DFT results

r²SCAN ΔSCF predicts that an In atom (neighbours O at 2.09, 2.14, 2.20, 2.28 and 2.31 Å; H at 1.83 Å; nearest metal Zn at 3.00 Å; 1.83 Å from the defect) at an O vacancy holding one H (charge -1; as H on metal; the missing O was bonded to 3 In and 1 Zn; nearest metals Zn at 1.7 Å, In at 2.0 Å, In at 2.3 Å, In at 2.3 Å and Zn at 3.0 Å) in amorphous InGaZnO₄ (a-InGaZnO₄) (remark: not checked against measurements; a learned potential made the glass; it may ionize in a larger cell; metals trap two of the electrons, and in HSE06 such forms are almost never as stable as charge +1; without the cell's charged background, about 0.2 eV higher per unit of positive charge) has a core-electron binding energy shift ΔCEBE of In 3d from the In mean in the defect-free film of -0.31 eV.
HSE06 ΔSCF on r²SCAN geometries predicts that an In atom (with a share of the trapped electrons; neighbours O at 2.06, 2.11 and 2.17 Å; nearest metal In at 2.70 Å; 5.11 Å from the defect) at interstitial H (charge -1; as a hydroxyl; nearest metals In at 2.6 Å, In at 2.7 Å, Ga at 2.8 Å, In at 2.8 Å and In at 3.0 Å) in amorphous In-Ga oxide (In:Ga = 1:1) (remark: not checked against measurements; a learned potential made the glass; the structure isn't a minimum in HSE06; metals trap two of the electrons, and in HSE06 such forms are almost never as stable as charge +1; includes a lasting rearrangement of the glass; without the cell's charged background, about 0.2 eV higher per unit of positive charge) has a core-electron binding energy shift ΔCEBE of In 3d from the In mean in the defect-free film of -1.05 eV.
r²SCAN ΔSCF predicts that an In atom (neighbours O at 2.05, 2.13, 2.26, 2.28 and 2.40 Å; H at 1.83 Å; nearest metal Ga at 3.05 Å; 1.83 Å from the defect) at an O vacancy holding one H (charge +1; as H on metal; the missing O was bonded to 3 In and 1 Zn; nearest metals In at 1.9 Å, In at 2.2 Å, In at 2.3 Å, Ga at 3.5 Å and Zn at 3.5 Å) in amorphous indium gallium zinc oxide with an atomic ratio of In:Ga:Zn = 2:1:1 (remark: not checked against measurements; a learned potential made the glass; includes a lasting rearrangement of the glass; without the cell's charged background, about 0.2 eV higher per unit of positive charge) has a core-electron binding energy shift ΔCEBE of In 3d from the In mean in the defect-free film of 0.19 eV.
HSE06 ΔSCF on r²SCAN geometries predicts that an In atom (neighbours O at 2.05, 2.11, 2.20, 2.22, 2.31 and 2.31 Å; nearest metal Ga at 2.94 Å) in amorphous In-Ga-Zn oxide (In:Ga:Zn = 2:2:1) (defect-free, quenched sample 2) (remark: not checked against measurements; a learned potential made the glass) has a core-electron binding energy shift ΔCEBE of In 3d from the In mean in the defect-free film of -0.42 eV.
r²SCAN ΔSCF predicts that an In atom (with a share of the trapped electrons; neighbours O at 2.13, 2.20, 2.22, 2.28 and 2.59 Å; nearest metal In at 2.87 Å; 2.07 Å from the defect) at an O vacancy (charge 0; the missing O was bonded to 2 In and 2 Ga; nearest metals In at 2.1 Å, In at 2.1 Å, Ga at 2.1 Å, Ga at 2.4 Å and In at 3.5 Å) in amorphous indium gallium zinc oxide with an atomic ratio of In:Ga:Zn = 3:2:1 (remark: not checked against measurements; a learned potential made the glass) has a core-electron binding energy shift ΔCEBE of In 3d from the In mean in the defect-free film of -0.50 eV.
LAK ΔSCF on r²SCAN geometries gives an In atom (with a share of the trapped electrons; neighbours O at 2.15, 2.21, 2.24 and 2.62 Å; nearest metal Zn at 2.62 Å; 3.01 Å from the defect) at interstitial H (charge -1; as a hydroxyl; nearest metals Zn at 2.3 Å, Zn at 2.6 Å, Zn at 2.6 Å, Zn at 2.6 Å and Zn at 2.7 Å) in indium zinc oxide (amorphous, 1 In per 2 Zn) (remark: not checked against measurements; a learned potential made the glass; it may ionize in a larger cell; metals trap two of the electrons, and in HSE06 such forms are almost never as stable as charge +1; without the cell's charged background, about 0.2 eV higher per unit of positive charge) a core-electron binding energy shift ΔCEBE of In 3d from the In mean in the defect-free film of -0.33 eV.
r²SCAN ΔSCF gives indium-site silicon (Si_{In}) in cubic In₂O₃ (charge +1, on the In site with 6 O at 2.18 Å, atom: In with 6 O at 2.11 to 2.31 Å, 3.3 Å from the defect) (remark: such values missed their lab check, which had only other elements) an In 3d binding energy shift with respect to the corresponding site in the pristine bulk of 0.45 eV, an In 3d core-level binding energy shift relative to the average over In sites in the perfect crystal of 0.47 eV, an initial-state component of the indium 3d XPS chemical shift, referenced to the same crystallographic site in the defect-free host of 0.47 eV and a screening contribution to the In 3d binding-energy shift with respect to the corresponding site in the pristine crystal of -0.02 eV.
r²SCAN ΔSCF gives an In atom (with a share of the trapped electrons; neighbours O at 2.15, 2.18, 2.19 and 2.20 Å; nearest metal In at 2.97 Å; 2.79 Å from the defect) at interstitial H (charge -1; as a hydroxyl; nearest metals In at 2.5 Å, In at 2.7 Å, In at 2.7 Å, In at 2.7 Å and In at 2.8 Å) in indium gallium oxide (amorphous, 3 In per 1 Ga) (remark: not checked against measurements; a learned potential made the glass; it may ionize in a larger cell; metals trap two of the electrons, and in HSE06 such forms are almost never as stable as charge +1; without the cell's charged background, about 0.2 eV higher per unit of positive charge) a core-electron binding energy shift ΔCEBE of In 3d from the In mean in the defect-free film of -0.61 eV.
LAK ΔSCF on r²SCAN geometries predicts that an In atom (with a share of the trapped electrons; neighbours O at 2.11, 2.13 and 2.17 Å; nearest metal In at 2.80 Å; 3.19 Å from the defect) at an O vacancy holding one H (charge -1; as H on metal; the missing O was bonded to 1 In, 1 Ga and 2 Zn; nearest metals Zn at 1.9 Å, Ga at 1.9 Å, Zn at 2.4 Å, In at 3.2 Å and Ga at 3.4 Å) in amorphous In-Ga-Zn oxide (In:Ga:Zn = 3:1:2) (remark: not checked against measurements; a learned potential made the glass; it may ionize in a larger cell; metals trap two of the electrons, and in HSE06 such forms are almost never as stable as charge +1; without the cell's charged background, about 0.2 eV higher per unit of positive charge) has a core-electron binding energy shift ΔCEBE of In 3d from the In mean in the defect-free film of -0.21 eV.
HSE06 ΔSCF on r²SCAN geometries predicts that an In atom (with a share of the trapped electrons; neighbours O at 2.10, 2.10 and 2.13 Å; nearest metal In at 2.86 Å; 1.85 Å from the defect) at an O vacancy (charge 0; the missing O was bonded to 2 In and 2 Zn; nearest metals Zn at 1.7 Å, In at 1.8 Å, In at 2.0 Å, Zn at 2.4 Å and Zn at 3.1 Å) in amorphous indium gallium zinc oxide with an atomic ratio of In:Ga:Zn = 5:1:6 (remark: not checked against measurements; a learned potential made the glass) has a core-electron binding energy shift ΔCEBE of In 3d from the In mean in the defect-free film of -0.03 eV.
r²SCAN ΔSCF predicts that a vacancy of In next to a vacancy of P in zinc-blende InP [F-43m] (charge -2, atom: In with 3 P at 2.61 to 2.67 Å and 1 In at 3.15 Å, 2.1 Å from the defect) (remark: such values missed their lab check, which had only other elements; one k-point can split like atoms by about 0.3 eV) has a change in indium 3d binding energy from its perfect-crystal value of -0.45 eV, an initial-state term of ΔEB(In 3d) (defective minus perfect crystal) of -0.29 eV and a core-hole screening component of the indium 3d XPS chemical shift vs. the defect-free crystal of -0.16 eV.
LAK ΔSCF on r²SCAN geometries gives an In atom (neighbours O at 2.06, 2.17, 2.22 and 2.34 Å; H at 1.93 and 1.94 Å; nearest metal In at 2.88 Å; 1.93 Å from the defect) at an O vacancy holding two H (charge 0; as two H on metals; the missing O was bonded to 2 In and 2 Zn; nearest metals In at 2.2 Å, In at 2.2 Å, Zn at 2.6 Å, Zn at 3.1 Å and In at 3.7 Å) in amorphous indium gallium zinc oxide with an atomic ratio of In:Ga:Zn = 2:1:2 (remark: not checked against measurements; a learned potential made the glass) a core-electron binding energy shift ΔCEBE of In 3d from the In mean in the defect-free film of -0.39 eV.
HSE06 ΔSCF predicts that an In atom (bonded to 5 O at 2.03 to 2.27 Å; 4.1 Å into the amorphous InGaZnO4 from the interface) in a stack of amorphous SiO₂ film on amorphous InGaZnO₄ (remark: atoms' shifts narrowly missed their lab check; one small model of the interface) has an In 3d binding energy shift relative to the average inside the amorphous InGaZnO₄ of 0.14 eV.
r²SCAN ΔSCF predicts that an In atom (neighbours O at 2.01, 2.03, 2.11 and 2.11 Å; nearest metal Zn at 3.20 Å; 2.57 Å from the defect) at an O vacancy (charge +2; the missing O was bonded to 2 In and 1 Zn; nearest metals Zn at 2.0 Å, In at 2.4 Å, In at 2.6 Å, In at 3.1 Å and Zn at 3.1 Å) in amorphous indium gallium zinc oxide with an atomic ratio of In:Ga:Zn = 4:2:3 (remark: not checked against measurements; a learned potential made the glass; without the cell's charged background, about 0.2 eV higher per unit of positive charge) has a core-electron binding energy shift ΔCEBE of In 3d from the In mean in the defect-free film of 0.62 eV.
LAK ΔSCF on r²SCAN geometries gives an In atom (with a share of the trapped electrons; neighbours O at 2.07, 2.10 and 2.30 Å; nearest metal In at 2.78 Å; 3.05 Å from the defect) at an O vacancy holding one H (charge -1; as H on metal; the missing O was bonded to 3 In and 1 Zn; nearest metals Zn at 1.9 Å, In at 2.2 Å, In at 2.6 Å, In at 3.1 Å and Zn at 3.7 Å) in amorphous indium gallium zinc oxide with an atomic ratio of In:Ga:Zn = 1:1:2 (remark: not checked against measurements; a learned potential made the glass; metals trap two of the electrons, and in HSE06 such forms are almost never as stable as charge +1; includes a lasting rearrangement of the glass; without the cell's charged background, about 0.2 eV higher per unit of positive charge) a core-electron binding energy shift ΔCEBE of In 3d from the In mean in the defect-free film of -0.08 eV.
LAK ΔSCF on r²SCAN geometries predicts that an In atom (with a share of the trapped electrons; neighbours O at 2.09, 2.25, 2.34 and 2.45 Å; nearest metal Ga at 2.61 Å; 1.09 Å from the defect) at an O vacancy (charge 0; the missing O was bonded to 1 In and 2 Ga; nearest metals In at 1.1 Å, Ga at 1.5 Å, Ga at 3.2 Å, Ga at 3.3 Å and Ga at 3.4 Å) in amorphous indium gallium zinc oxide with an atomic ratio of In:Ga:Zn = 1:4:1 (remark: not checked against measurements; a learned potential made the glass; includes a lasting rearrangement of the glass) has a core-electron binding energy shift ΔCEBE of In 3d from the In mean in the defect-free film of 0.10 eV.
HSE06 ΔSCF on r²SCAN geometries gives a random atom in amorphous indium gallium zinc oxide with an atomic ratio of In:Ga:Zn = 1:1:4 (in the absence of defects) (remark: not checked against measurements; a learned potential made the glass) an In 3d binding energy minus its mean over In atoms in the defect-free film, highest of 8 sites of 0.36 eV, an In 3d XPS BE shift variability between sites (1 SD, n = 8) of 0.25 eV, an average O 1s chemical shift from the mean oxygen binding energy in the defect-free film (32 sites) of -0.03 eV, a lowest O 1s core-level shift among 32 sites, relative to the mean O 1s binding energy of the defect-free film of -0.67 eV, an O 1s binding energy minus its mean over O atoms in the defect-free film, highest of 32 sites of 0.86 eV and an O 1s XPS BE shift variability between sites (1 SD, n = 32) of 0.37 eV.
LAK ΔSCF on r²SCAN geometries gives an In atom (with a share of the trapped electrons; neighbours O at 2.07, 2.13, 2.17 and 2.34 Å; nearest metal Ga at 2.88 Å; 1.51 Å from the defect) at an O vacancy (charge 0; the missing O was bonded to 2 In and 1 Ga; nearest metals In at 1.5 Å, In at 1.8 Å, Ga at 1.9 Å, Ga at 3.5 Å and In at 3.6 Å) in indium gallium oxide (amorphous, 2 In per 1 Ga) (remark: not checked against measurements; a learned potential made the glass) a core-electron binding energy shift ΔCEBE of In 3d from the In mean in the defect-free film of -0.72 eV.
LAK ΔSCF on r²SCAN geometries gives an In atom (with a share of the trapped electrons; neighbours O at 2.15, 2.17, 2.24 and 2.28 Å; nearest metal In at 3.05 Å; 2.03 Å from the defect) at an O vacancy (charge 0; the missing O was bonded to 4 In; nearest metals In at 2.0 Å, In at 2.0 Å, In at 2.5 Å, In at 3.0 Å and Zn at 3.4 Å) in amorphous indium gallium zinc oxide with an atomic ratio of In:Ga:Zn = 10:1:1 (remark: not checked against measurements; a learned potential made the glass; it may ionize in a larger cell) a core-electron binding energy shift ΔCEBE of In 3d from the In mean in the defect-free film of -0.56 eV.
PBEsol ΔSCF on HSE06 geometries predicts that an In atom (bonded to 1 H at 1.80 Å, 2 O at 2.23 to 2.39 Å and 2 As at 2.59 to 2.63 Å; 1.0 Å into the InAs from the interface) in a stack of Al2O3 on In-terminated InAs(001) (remark: atoms' shifts narrowly missed their lab check; one small model of the interface) has an indium 3d binding energy minus its average over the interior of the InAs of -0.23 eV, an In 3d XPS shift (initial-state part, referenced to the average peak position inside the InAs) of -0.55 eV and a screening contribution to the In 3d binding energy shift relative to the average in the InAs interior of 0.32 eV.
HSE06 ΔSCF on r²SCAN geometries predicts that an In atom (with a share of the trapped electrons; neighbours O at 2.08, 2.16 and 2.18 Å; nearest metal Ga at 2.69 Å; 3.93 Å from the defect) at interstitial H (charge -1; as a hydroxyl; nearest metals In at 2.4 Å, In at 2.5 Å, In at 2.9 Å, Ga at 2.9 Å and Ga at 3.3 Å) in amorphous indium gallium zinc oxide with an atomic ratio of In:Ga:Zn = 3:1:1 (remark: not checked against measurements; a learned potential made the glass; metals trap two of the electrons, and in HSE06 such forms are almost never as stable as charge +1; without the cell's charged background, about 0.2 eV higher per unit of positive charge) has a core-electron binding energy shift ΔCEBE of In 3d from the In mean in the defect-free film of -0.53 eV.
PBEsol ΔSCF on HSE06 geometries gives an In atom (bonded to 4 As at 2.65 to 2.68 Å; 2.6 Å into the In0.5Ga0.5As from the interface) in a stack of Al₂O₃/In₀.₅Ga₀.₅As(110) (remark: atoms' shifts narrowly missed their lab check; one small model of the interface; the alloy is an ordered stand-in) an indium 3d binding energy minus its average over the interior of the In₀.₅Ga₀.₅As of 0.01 eV, an In 3d XPS shift (initial-state part, referenced to the average peak position inside the In₀.₅Ga₀.₅As) of -0.02 eV and a screening contribution to the In 3d binding energy shift relative to the average in the In₀.₅Ga₀.₅As interior of 0.03 eV.
r²SCAN ΔSCF predicts that a metal with a share of the trapped electrons at interstitial H (charge -1; with two electrons trapped on metals) in indium zinc oxide (amorphous, 1 In per 1 Zn) (remark: not checked against measurements; a learned potential made the glass; without the cell's charged background, about 0.2 eV higher per unit of positive charge; most sites may ionize in a larger cell; some sites aren't minima in HSE06; most sites include a lasting rearrangement of the glass; most sites are probably less stable than at charge +1) has a site-averaged In 3d CLS (21 In sites, site BE minus mean In BE in the defect-free film) of -0.30 eV, an In 3d BE shift vs. the defect-free film's In mean (lowest of 21 In sites) of -0.82 eV, a XPS binding-energy shift of In 3d from the indium average in the defect-free film (highest value among 21 sites where the probed atom is In) of 0.01 eV, a mean In 3d core-level binding-energy shift over the 6 sites bonded to 3 O (relative to the In mean in the defect-free film) of -0.23 eV, a mean In 3d core-level binding-energy shift over the 10 sites bonded to 4 O (relative to the In mean in the defect-free film) of -0.34 eV and a mean In 3d core-level binding-energy shift over the 5 sites bonded to 5 O (relative to the In mean in the defect-free film) of -0.30 eV.
r²SCAN ΔSCF predicts that a metal with a share of the trapped electrons at an O vacancy (charge 0) in amorphous indium gallium zinc oxide with an atomic ratio of In:Ga:Zn = 5:1:3 (remark: not checked against measurements; a learned potential made the glass; some sites may ionize in a larger cell; some sites aren't minima in HSE06) has a site-averaged In 3d CLS (16 In sites, site BE minus mean In BE in the defect-free film) of -0.27 eV, an In 3d BE shift vs. the defect-free film's In mean (lowest of 16 In sites) of -0.69 eV, a XPS binding-energy shift of In 3d from the indium average in the defect-free film (highest value among 16 sites where the probed atom is In) of 0.15 eV, an In 3d binding energy shift scatter (1σ, 16 sites where the selected atom is In) of 0.26 eV, a mean In 3d core-level binding-energy shift over the 4 sites bonded to 3 O (relative to the In mean in the defect-free film) of -0.10 eV and a mean In 3d core-level binding-energy shift over the 6 sites bonded to 4 O (relative to the In mean in the defect-free film) of -0.28 eV.